- Zn$_2$Cd$_3$SSe$_4$ (Imm2, No. 44): WC calculated bandgap 0.71 eV